| Crystal | Symmetry | Case | Method | Remark | Result |
|---|---|---|---|---|---|
| SiO2(101) surface (α-cristobalite) bearing 4.9 OH/nm² as single silanols | - | reaction O-SiCl3* + NH3 → O-SiCl2(NH2)* + HCl (co-reactant's ligand exchange; following O-H* + SiCl4 → O-SiCl3* + HCl; the grafted Si is bonded to one O of the surface), periodic surface cell, 1.63 nm² | transition-state theory on RPBE//r2SCAN+rVV10 | r2SCAN+rVV10 missed its lab check on barriers; the products lie above the transition state | log10 of the reaction rate per free site in s⁻¹ from the gas at 1 Torr and 100 °C -2.4; log10 of the reaction rate per free site in s⁻¹ from the gas at 1 Torr and 200 °C -1.2; log10 of the reaction rate per free site in s⁻¹ from the gas at 1 Torr and 300 °C -0.5; log10 of the reaction rate per free site in s⁻¹ from the gas at 1 Torr and 400 °C 0.1; log10 of the rate constant in s⁻¹ from the adsorbed state at 100 °C 4.0; log10 of the rate constant in s⁻¹ from the adsorbed state at 200 °C 5.9 |
| clean (0001) face of Al2O3 in the alpha phase | - | C atom (in C5HF6O2; bonded to H and 2 C) of reacted hexafluoroacetylacetone (enol) (split into C5HF6O2 (on Al) and H (on O)), adsorbed at a surface density of 0.73 × 10¹⁴ per cm² | r2SCAN on r2SCAN+rVV10 geometries | other products may be lower | initial-state Bader charge of C (no core hole) 0.18 e |
| reaction Si(CH3)3(N(CH3)2)* → Si(CH3)2(N(CH3)2)* + CH3* on Mo(110) | - | - | RPBE//rev-vdW-DF2 | the reactant is unbound in this method, so this means little | activation energy (Ea) relative to the adsorbed reactant state 0.82 eV |
| superlattice of alternating rutile TiO2 and SnO2 layers in the (110) orientation | - | 1 and 3 cation planes in turn, stress-free, space group Pm, the ideal rutile cell's axes a ≤ b, single domain at 0 K and fixed strain | r2SCAN+rVV10 with PBEsol's Born charges and ε∞ | this method missed its lab check; undoped rutile TiO2 comes out much too soft | average static permittivity ⟨εs⟩ 27.6; static εr normal to the layers 15.8; static κ along the a axis 16.8; static dielectric constant along b 16.8; static relative permittivity along the c axis 49.2 |
| amorphous Si2N2O | - | reaction Si-O + H2 → Si-H + H-O of one molecule with one Si-O bond, at one 1.64 Å bond picked as typical, with the attacked Si bonded to 1 O and 3 N, and the leaving O to 2 Si at an angle of 157° to the bond | rev-vdW-DF2 on r2SCAN+rVV10 geometries | the same calculation in r2SCAN+rVV10 missed its lab check on reaction energies; a learned potential made the glass | energy of reaction from the separated gas molecule and glass, negative when energetically favored 1.83 eV |
| hydroxylated monoclinic HfO2(-111), with 2.3 terminal OH and 2.3 bridging OH per nm² | - | band of the O-H stretch of hydrogen-bonded OH bonded to two Hf (the lower in wavenumber of 2 such; one mode per cell) at the reacting site after the step O-H* + HfI4 → O-HfI3* + HI, 1.3 nm² cell | PBEsol | not checked against measurements; the product may have lower forms; rough, from few k-points | IR intensity per cell summed over both in-plane directions 4000 km/mol |
| wz-AlN with Sc on 33.3% of all cation sites, ordered into alternate cation layers along c | - | σ = 0, Al32Sc16N48 cell, uniform +P → layered hexagonal → −P switching | LDA | - | c-axis spontaneous polarization, half the polarization change on switching 114.3 μC/cm2 |
| GaN, layered hexagonal, buckling suppressed by constraint, Lu dopant on 8.33% of cation sites | - | -2% biaxial strain relative to the wurtzite phase's (0001) plane, one Ga44Lu4N48 SQS cell | PBEsol | not checked against measurements | unit-cell parameter a 3.161 angstrom; c-axis lattice parameter 5.643 angstrom |
| gas-phase reaction PMe2(vinyl) → PMe2 + vinyl | - | - | PBE0-D3(BJ) | - | initial-state P-C bond length for the ligand that is lost 1.808 angstrom; overall Wiberg-Mayer bond order between the leaving ligand and the rest of the complex 1.00; relaxed force constant of the breaking bond 306 N/m; total Bader charge of the departing ligand in the reactant complex -0.61 e; vertical bond dissociation energy, electronic energy only 373 kJ mol⁻¹ |
| single titanium atom on free-standing graphene with a C monovacancy under a 2% biaxial tensile strain | - | - | HSE06+rVV10 on r2SCAN+rVV10 geometries | not checked against measurements; leaving the opening costs more | trans-sheet penetration energy barrier measured from the as-landed position 3.49 eV |
| an isolated pair of neutral C and Ta atoms | - | lowest electronic state found, classical scattering by the repulsive part of the potential, by centre-of-mass energy | scalar-relativistic PBE0 | not checked against measurements | momentum transfer cross-section σmt at a collision energy of 100 eV 2.56 Å²; momentum transfer cross-section σmt at a collision energy of 300 eV 1.56 Å²; momentum transfer cross-section σmt at a collision energy of 1000 eV 0.781 Å²; momentum transfer cross-section σmt at a collision energy of 3000 eV 0.366 Å² |
| an interstitial H2 molecule in amorphous In-Ga oxide (In:Ga = 3:1) | - | Fermi level at the conduction band minimum, against H2 gas | HISS | a learned potential made the glass; not checked against measurements | standard deviation of the formation energy across sites next to voids where H2 remains intact (q = 0) 0.08 eV |
| gaseous VO(OH) | - | name: hydroxooxovanadium | ωB97M-V//ωB97X-D3(BJ) | the singlet is spin-contaminated, so the true gap is probably about twice this | triplet-to-singlet electronic energy change 0.41 eV |
| Si(OSiH3)3–OH + H3O⁺(aq) (Si–O acid hydrolysis, SiO2 cluster model) | - | extra explicit waters: 3, etchant: 1 M, mechanism: associative | LC-ωPBE-D3(BJ)/SMD//B3LYP-D4 | this method missed its lab check; in ωB97M-V/SMD it lies below a neighboring minimum, so is no barrier from that side; probably too high, as the hydronium must stay beside the bond | ΔG_TS1 relative to the sum of the isolated reactants (Si–O bond making, T = 25 °C) 73.5 kJ mol⁻¹ |
| reaction of adsorbed Mo(NH2)Br4 to form adsorbed Mo(HBr)(NH)Br3 at the molybdenum/nitrogen-terminated (001) face of beta-phase Mo2N | - | - | harmonic transition-state theory on optB88-vdW//rev-vdW-DF2 | the same calculation in rev-vdW-DF2 missed its lab check on barriers | log10 of the forward rate coefficient in s⁻¹ at 200 °C -3.1; log10 of the forward rate coefficient in s⁻¹ at 300 °C -0.2; log10 of the forward rate coefficient in s⁻¹ at 400 °C 1.9; lg(k_rev/s⁻¹) at 300 °C 10.1 |
| Si–Si bond breaking by F⁻ attack on Si(SiH3)2(OH)-SiH3 in water (cluster model for Si) | - | extra explicit waters: 4, etchant: 1 M, mechanism: associative | ωB97M-V/SMD//B3LYP-D4 | this method missed its lab check | gas-phase electronic component of the free-energy barrier at 25 °C -52.0 kJ mol⁻¹; solvation part of ΔG_act (continuum model, T = 25 °C) 65.9 kJ mol⁻¹; ZPE contribution to ΔG‡ at 25 °C 0.3 kJ mol⁻¹; thermal enthalpy contribution to the Gibbs free energy of activation at 25 °C 1.6 kJ mol⁻¹; ΔG‡ − ΔH‡ at 25 °C (entropic term, −TΔS‡) 48.6 kJ mol⁻¹ |
| isolated neutral O–Hf atom pair | - | lowest-energy electronic solution found | scalar-relativistic r2SCAN | - | E(HOMO) at a distance of 0.5 Å -3.23 eV; E(HOMO) at a distance of 0.6 Å -4.28 eV; E(HOMO) at a distance of 0.7 Å -3.53 eV; E(HOMO) at a distance of 0.8 Å -2.47 eV; E(HOMO) at a distance of 0.9 Å -3.22 eV; E(HOMO) at a distance of 1 Å -3.03 eV |
| antipolar orthorhombic (Pbca) ZrO2 with Y on 6.25% of the cation sites, compensating vacancies on 1.56% of the O sites and uncompensated vacancies on 1.56% of the O sites | - | stress-free, one quasi-random Zr30Y2O62 cell | HSE06 on r2SCAN+rVV10 geometries | not checked against measurements | HOMO energy relative to the polar Pca2_1 phase, anion-aligned -0.07 eV; lowest unoccupied level relative to that of the polar Pca21 phase, aligned at the anions -0.09 eV |
| bare RuAl(110) | - | surface Ru atom (bonded to 6 Al and 4 Ru, and to O of the adsorbate; 0.1 Å above the adsorbate-free surface's top heavy atom; one of 2 alike) beside reacted W(CO)6 (split into C4O4W (on Al and Ru) and 2 × CO (on Ru)), coverage 1.00 per nm² | PBEsol ΔSCF on r2SCAN+rVV10 geometries | its lab check passed, but had no case like this; other products may be lower | ΔEB(Ru 3d5/2) relative to the substrate line 0.00 eV |
| amorphous In-Zn oxide (In:Zn = 1:2) | - | In atom (bonded to 5 O; 3.75 Å from the defect) at interstitial H (charge -1; as a hydroxyl; nearest metals Zn at 2.3 Å, Zn at 2.6 Å, Zn at 2.6 Å, Zn at 2.6 Å and Zn at 2.7 Å) | LAK on r2SCAN geometries | such values missed their lab check, which had only other elements; a learned potential made the glass; it may ionize in a larger cell; metals trap two of the electrons, and in HSE06 such forms are almost never as stable as charge +1 | ¹¹⁵In quadrupolar coupling constant C_Q -213 MHz |
| the aqueous cleavage of the B-N bond of B(OH)2-NHBH2 (a cluster model of boron nitride) by HF | - | 3 further explicit waters, etchant at 1 mol/L, associative path | LC-ωPBE-D3(BJ)/SMD//B3LYP-D4 | this method missed its lab check; the change with temperature is unreliable | base-10 logarithm of the per-bond Eyring rate in s⁻¹ at 80 °C and an etchant concentration of 1 mol L⁻¹ 1.7 |
| single Ru adatom at an A-type step on Ru(0001) | - | - | transition-state theory on PBEsol | the same calculation in r2SCAN+rVV10 missed its lab check on barriers | k_hop,down per path (T = 25 °C) 1.7e-06 s⁻¹; k_hop,down per path (T = 100 °C) 0.0080 s⁻¹; k_hop,down per path (T = 250 °C) 120 s⁻¹; k_hop,down per path (T = 400 °C) 26000 s⁻¹ |
| β-silicon nitride | P63/m, no. 176 | (Vac_N–B_Si) defect complex, charge -1, spin 1/2, on the N site with 3 Si at a mean 1.73 Å, about Cs symmetry, nucleus: N with 3 Si at 1.71 to 1.80 Å, 1.8 Å from the atom with the most spin, mean of 2 alike | PBEsol on HSE06 geometries | this charge is never the stable one | isotropic ¹⁴N hfcc 22.2 MHz; ¹⁴N anisotropic hyperfine constant b (A∥ = a + 2b) 1.22 MHz; e²Qq/h (¹⁴N) -2.10 MHz; Voronoi spin population of the atom 0.033 electrons |
| m-Hf0.75Zr0.25O2 (space group P21/c) with uncompensated oxygen vacancies at 6.25% of oxygen sites | - | unstressed, disorder represented by a single Hf24Zr8O60 quasirandom cell | LDA | not checked against measurements | pseudocubic short-axis length 5.035 angstrom; intermediate pseudocubic lattice parameter 5.159 angstrom; largest of the three pseudocubic cell lengths 5.174 angstrom |
| Ta ad-cluster of 5 atoms on Ti(0001) | - | lowest total energy among the structures sampled, no cluster-surface reaction | RPBE | the same calculation in r2SCAN+rVV10 missed its lab check; the slab's magnetism may be an artefact | energy per atom to break the cluster up completely into isolated adatoms on the surface 1.07 eV; energy to remove one atom from the cluster as an isolated adatom 1.28 eV; E_f/atom, referenced to the bulk metal 0.88 eV; Eb = (E_slab + n E_atom − E_cluster/slab)/n 6.59 eV; energy to split into supported clusters of 3 and 2 atoms 1.46 eV |
| F on O's site in amorphous In-Ga-Zn oxide (In:Ga:Zn = 5:1:3) | - | charge -1, as a fluoride ion, with two electrons trapped near it, with F bonded to Zn at 2.19 Å, Zn at 2.20 Å, In at 2.25 Å, In at 2.42 Å | r²SCAN | a learned potential made the glass; in a larger cell the conduction band may take its electrons | highest defect-mode frequency in the harmonic, fixed-host approximation 278 cm⁻¹; QTAIM charge of that F atom -0.81 e |
| bare a-InGaZnO4 surface | - | surface Ga atom (bonded to 3 O, and to C of the adsorbate; 1.9 Å below the adsorbate-free surface's top heavy atom) beside intact adsorbed hexafluorobutadiene, adsorbed at a surface density of 0.86 × 10¹⁴ per cm² | r2SCAN ΔSCF on r2SCAN+rVV10 geometries | its lab check passed, but had no case like this; one small patch, and a learned potential made the glass; a bond of the surface opens | ΔEB(Ga 2p3/2) relative to the substrate line -0.14 eV; Ga 2p3/2 XPS shift due to initial-state effects, measured from the substrate's own peak -0.07 eV; core-hole screening contribution to the Ga 2p3/2 BE shift relative to the substrate signal -0.07 eV |
| cubic BAs | F-43m | interstitial Zn | r2SCAN with HSE06 band edges | a lower state may be missing; may be too deep; only probably shallow | (+/0) level relative to the valence band maximum 1.65 eV; (+/0) level's depth below the conduction band minimum 0.18 eV |
| gas-phase dissociative ionization e⁻ + TaCl4(OEt) → TaCl4 + OEt⁺ (rearranged) + 2 e⁻ | - | - | r2SCAN-D4//ωB97X-D3(BJ) | not checked against measurements | thermochemical threshold Eth(0 K) 10.47 eV |
| a 4-atom W cluster on Ta(110) | - | unreacted with the surface | RPBE | the same calculation in r2SCAN+rVV10 missed its lab check | energy of the heaped or upright form less the flat-lying form 1.93 eV |
| C in place of one Ti atom 4.6 Å below the Si/Ti-terminated C54-TiSi2(131) surface | - | axes a < b < c, C relaxes off the site | rev-vdW-DF2 | this method missed its lab check on pure metals | substitution energy of C for Ti (C referenced to gas-phase CH4 minus 2 H2, Ti to solid Ti) 6.18 eV |
| (La, N) co-substituted perovskite SrTiO3 (1 La on Sr sites and 1 N on O sites per 8 formula units) | - | lowest-energy configuration found, zero stress, space group P1 | r2SCAN+rVV10 | not checked against measurements | ECN of La 10.9; greatest distance of any La atom from its ideal site 0.07 angstrom; mean distance between titanium and its coordinating neighbours 1.956 angstrom; shortest Ti–X bond (X = any bonded atom) 1.881 angstrom; ECN of Ti 5.9; greatest distance of any Ti atom from its ideal site 0.10 angstrom |